First-principles data

Within r2SCAN, tetragonal Al3B2As5 (I-4m2) is found to have a hole mass (harmonic mean over directions) of 0.278 m_e. Within OFR2, tetragonal NaMg4PAs2 (P4/mmm) (remark: doubtful) is found to have a hole mass (harmonic mean over directions) of 0.498 m_e. Within PBEsol, orthorhombic LiAgNaTaTe4 (P222) (on the lattice of LiAgCuTaTe4) is found to have a hole mass (harmonic mean over directions) of 0.655 m_e. Within PBEsol, 9R-BaGeO3 is found to have a hole mass (harmonic mean over directions) of 1.733 m_e, a shear modulus (Hill average) of 69.71 GPa, a Young's modulus (Hill average) of 175.9 GPa, an elastic constant C11 of 225.5 GPa and an elastic constant C12 of 76.80 GPa. monoclinic Se (C2/c) (at 2 GPa) was studied in rev-vdW-DF2, where its hole mass (harmonic mean over directions) equals 0.199 m_e. Experiment gives Se (trigonal, P3121) at ambient pressure a hole mass of 1.4 m_e (density-of-states). γ-TeO2 (P212121) (-1% uniaxial strain along [001]) was studied in PBEsol, where its hole mass (harmonic mean over directions) equals 2.705 m_e, its median energy of the optical transitions equals 5.879 eV, its energy relative to the unstrained cell equals 0.285 meV/atom and its uniaxial stress, positive in tension equals -0.384 GPa. Within PBEsol, rhombohedral SrCaO2 (R-3m) is found to have a hole mass (harmonic mean over directions) of 0.809 m_e. monoclinic Ca2SiS4 (P21/m) was studied in optB88-vdW, where its hole mass (harmonic mean over directions) equals 0.709 m_e. LaTaO4 (Pbca) (+2.4% biaxial strain in the (001) plane) was studied in rev-vdW-DF2, where its hole mass (harmonic mean over directions) equals 1.582 m_e. HfSn2PtS8 (P2/m) was studied in r²SCAN+D3(BJ), where its hole mass (harmonic mean over directions) equals 1.148 m_e. monoclinic Cd3Zn3S2Se4 (Pm) was studied in MGGAC, where its hole mass (harmonic mean over directions) equals 0.439 m_e. NaAg2AlF6 (Fm-3m) was studied in PBEsol+D3(BJ) (remark: doubtful), where its hole mass (harmonic mean over directions) equals 3.589 m_e. Within PBEsol, Cd3Zn5S4Se4 (P3m1) is found to have a hole mass (harmonic mean over directions) of 0.336 m_e. Within MS1, CGa4Cl6O (R3m) is found to have a hole mass (harmonic mean over directions) of 1.141 m_e. Within LDA, triclinic C7H7FN2S (P-1) (at 2 GPa) is found to have a hole mass (harmonic mean over directions) of 3.321 m_e. Within r²SCAN+SOC, trigonal Pd3V2S8 (P-3m1) is found to have a hole mass (harmonic mean over directions) of 1.151 m_e. Hf4ZrSSe9 (P3m1) was studied in r²SCAN+D3(BJ)-ATM, where its hole mass (harmonic mean over directions) equals 0.292 m_e. monoclinic CH7P7O4 (Pc) (at 1.5 GPa) was studied in HSEsol (remark: doubtful), where its hole mass (harmonic mean over directions) equals 1.230 m_e. trigonal KAg3CdC6N6 (P312) (+1.5% biaxial strain in the (0001) plane, other dimensions held) was studied in PBEsol, where its hole mass (harmonic mean over directions) equals 0.873 m_e, its energy relative to the unstrained cell equals 0.634 meV/atom and its mean in-plane stress, positive in tension equals 0.510 GPa. rhombohedral In2Al3P5 (R3m) (-2% biaxial strain in the (0001) plane) was studied in TPSS, where its hole mass (harmonic mean over directions) equals 0.334 m_e. Within r²SCAN+D3(BJ), tetragonal CO2 (P42/mnm) (at 2 GPa) (remark: doubtful) is found to have a hole mass (harmonic mean over directions) of 2.315 m_e. Within PBEsol, tetragonal Sr2NaAuO4 (P4/mmm) (remark: doubtful: two programs disagree under PBEsol) is found to have a hole mass (harmonic mean over directions) of 1.268 m_e. monoclinic C4Se6 (P21/c) was studied in LDA, where its hole mass (harmonic mean over directions) equals 1.199 m_e. Within r²SCAN+D3(BJ), SrCaBi4O8 (Cm) (remark: doubtful) is found to have a hole mass (harmonic mean over directions) of 1.831 m_e. orthorhombic RbMgAuTe2 (Cmme) was studied in AM05 (remark: doubtful), where its hole mass (harmonic mean over directions) equals 0.615 m_e. trigonal In3Al3Sb4As2 (P3m1) was studied in MVS, where its hole mass (harmonic mean over directions) equals 0.268 m_e. Within vdW-DF-C09, tetragonal AgAlGeS4 (I-4) is found to have a hole mass (harmonic mean over directions) of 1.197 m_e. Within r²SCAN+rVV10, triclinic Sc2Si4O11 (P-1) (remark: doubtful) is found to have a hole mass (harmonic mean over directions) of 5.438 m_e. Within optB88-vdW, trigonal GeSb4STe6 (P-3m1) (remark: doubtful: the gap is so narrow that the bands may be inverted) is found to have a hole mass (harmonic mean over directions) of 0.101 m_e. tetragonal Cs2HAuBr6 (I4/mmm) was studied in PBEsol (remark: doubtful), where its hole mass (harmonic mean over directions) equals 1.356 m_e. orthorhombic SiH3Cl (Cmc21) (at 1 GPa) was studied in rev-vdW-DF2 (remark: doubtful), where its hole mass (harmonic mean over directions) equals 1.308 m_e. 2H-InAgO2 (P63/mmc) was studied in r²SCAN-L (remark: doubtful), where its hole mass (harmonic mean over directions) equals 2.699 m_e.